Simulation summary

Task: estimate the HSE06 ΔSCF on r²SCAN+rVV10 geometries result for an N atom (in C7H19N2Sn; bonded to 2 C and Sn, and to Zn of the surface; one of 2 alike) of the adsorbed product of the step O-H* + Sn(iPr)(NMe2)3 → O-Sn(iPr)(NMe2)2* + HNMe2 on hydroxylated (0001) surface of wurtzite ZnO with 5.6 bridging OH groups per nm² (coverage 0.92 per nm²) (remark: its lab check passed, but had no case like this; the slab has an unscreened polarization field; the slab's own field lowers the top's lines by roughly 0.2 eV against the substrate's; the product may have lower forms).
Answer: N 1s BE (vs. E$_{vac}$ of the adsorbate-free surface, one-point calibration to experiment) 401.45 eV

Task: estimate the r²SCAN ΔSCF on r²SCAN+rVV10 geometries result for a surface N atom (bonded to H and Al, and to Si of the adsorbate; accepting an H bond from N; level with the adsorbate-free surface's top heavy atom) beside the adsorbed product of the step N-H* + SiCl4 → N-SiCl3* + HCl on NH$_2$/H-terminated AlN(10$\bar{1}$0) (one NH$_2$ on each top-layer Al, one H on each top-layer N) (coverage 1.08 per nm²) (remark: its lab check passed, but had no case like this; the product may have lower forms).
Answer: N 1s BE (vs. E$_{vac}$ of the adsorbate-free surface, one-point calibration to experiment) 401.01 eV, E$_B$(N 1s) − E$_B$(substrate N 1s) 0.14 eV, ΔBE_initial(N 1s) vs. substrate peak -0.40 eV and N 1s core-level shift from the substrate line (final-state part only) 0.54 eV

Q: What does PBEsol ΔSCF on r²SCAN+rVV10 geometries give for a surface N atom (bonded to 2 Si, and to As of the adsorbate; 0.3 Å below the adsorbate-free surface's top heavy atom) beside reacted AsH3 (split into AsH (on N and Si), H (on Si) and H (on N)) on clean β-Si$_3$N$_4$(0001) slab (coverage 0.67 per nm²) (remark: its lab check passed, but had no case like this; the surface is metastable, as it has a lower form; other products may be lower)?
A: The N 1s BE (vs. E$_{vac}$ of the adsorbate-free surface, one-point calibration to experiment) is 402.56 eV and the E$_B$(N 1s) − E$_B$(substrate N 1s) is -0.25 eV.

Task: estimate the HSE06 ΔSCF on r²SCAN+rVV10 geometries result for an N atom (in C6H18N3Zr; bonded to 2 H and Zr; accepting an H bond from O) of the adsorbed product of the step O-Zr(NEtMe)3* + NH3 → O-Zr(NH2)(NEtMe)2* + HNEtMe (earlier: Zr(NEtMe)4 binds at O-H and loses NEtMe as HNEtMe) on α-cristobalite SiO2(101) with 4.9 single silanols per nm² (coverage 0.61 per nm²) (remark: its lab check passed, but had no case like this; the product may have lower forms).
Answer: N 1s BE (vs. E$_{vac}$ of the adsorbate-free surface, one-point calibration to experiment) 403.36 eV